Simulation summary

The reaction H* + H* → H2(g) (recombinative desorption; both atoms leave one Ge atom) with both atoms from the first of two neighbouring top atoms that aren't dimerised (GeH-H and GeH-H) on H-terminated Si(001)-(2×1) (periodic surface cell, 2.36 nm²) was studied in r²SCAN+rVV10, where its ZPE contribution to the activation energy equals -0.11 eV and its ZPE(separated products) − ZPE(initial state) equals -0.14 eV.

The etch step (*O)2SiF2 + SF4(g) → (*O)SiF3 + *OSF3 (SF4 breaking the Si-O back bond) on α-quartz SiO2(0001) with 9.7 geminal silanols per nm² (1.44 nm² cell) was studied in r²SCAN+rVV10, where its ZPE correction to the activation energy from the adsorbed state equals 0.01 eV, its ΔZPE (separated reactants → TS) equals 0.03 eV, its ZPE correction to the reactant adsorption energy equals 0.02 eV and its zero-point term in the energy of reaction, referenced to the separated reactants equals 0.04 eV.

Within r²SCAN+rVV10, the reaction H* + H* → H2(g) (recombinative desorption) at the two atoms of one dimer (Si-H and Ge-H) on Cl-terminated Si(001)-(2×1) except at the reaction site (periodic surface cell, 2.36 nm²) (remark: other bonds change too; the surface rearranged as it relaxed) is found to have a ZPE contribution to the activation energy of -0.09 eV and a ZPE(separated products) − ZPE(initial state) of -0.15 eV.

Within r²SCAN+rVV10, the reaction PH2* → PH* + H* (decomposition of an adsorbed fragment; the group's H moves to a surface Ge atom that is two bonds from its site, and its P atom bonds to a surface Ge atom that is two bonds from its site) at the two atoms of one dimer (Ge-PH2 and Ge-H) on otherwise clean Ge(001)-2×1 with its in-plane lattice constant strained by −1.5% (periodic surface cell, 2.48 nm²) (remark: its electronic state is in doubt) is found to have a ZPE contribution to the activation energy of -0.12 eV.

Within r²SCAN+rVV10, the etch step (*N)2SiF2 + H2O(g) → (*N)SiF2(OH) + *NH (H2O breaking the Si-N back bond; once the site has reacted with 1 HF; the site also has a dative bond to *NH2) on OH/NH-terminated β-Si$_3$N$_4$(0001) (6.0 OH/nm², 6.0 NH/nm²) (supercell cross-section 1.50 nm²) (remark: the surface is metastable, as it has a lower form) is found to have a ZPE correction to the activation energy from the adsorbed state of -0.09 eV, a ΔZPE (separated reactants → TS) of 0.01 eV, a ZPE correction to the reactant adsorption energy of 0.1 eV and a zero-point term in the energy of reaction, referenced to the separated reactants of 0.12 eV.